compound & space group & case & method & calculated widest gap near the Fermi level [eV] & calculated gap between filled and empty levels [eV] \\
\hline
ordered WS1.5Se0.5 & P1 & Te replacing S (Te(S)) (site 2 of 3), site fraction 1/18 & HSE06+D3(BJ) & 1.313 & 1.313 \\